Simulation summary

Formula & Space group & System & Functional & Result & measured \\
\hline
SrMn(AsO4)2 & P-3 & element: Li & r2SCAN+U & average Li intercalation voltage 3.74 V; specific capacity Q at full Li insertion 123 mAh/g & - \\
SrMnGa2Ge & P4/nmm & - & r²SCAN & magnetic moment per atom 0.0 μB per atom & - \\
Li2SrSiO4 (lithium strontium orthosilicate) & P3_121 & - & r²SCAN & magnetic moment per atom 0.0 μB per atom & - \\
Nb(BF4)F4 & P-42_1m & - & r²SCAN & volume per atom 15 Å³/atom & - \\
calcite (calcium carbonate) & - & - & HSE & calculated minimum direct energy gap 7.36 eV; calculated density 2.68 g/cm^3 & density 2.71 g/cm³ (trigonal (marble)) \\
Rb3AsTe4 & I-43m & - & r2SCAN+rVV10 & enthalpy of formation -0.7 eV per atom & - \\
orthorhombic Fe3B & Pnma & - & GGA-PBE & calculated density 7.55 g/cm^3; formation energy ΔE_cp relative to the most competing phases 19 meV/atom; atomisation energy per atom 5.46 eV per atom; total DOS at the Fermi energy 0.79 per eV per atom & Fe3B (phase not stated): density 7.383 g/cm³ (X-ray) \\
cotunnite hafnium dioxide & Pnma & - & GGA-PBE & magnetic moment per atom 0.0 μB per atom & - \\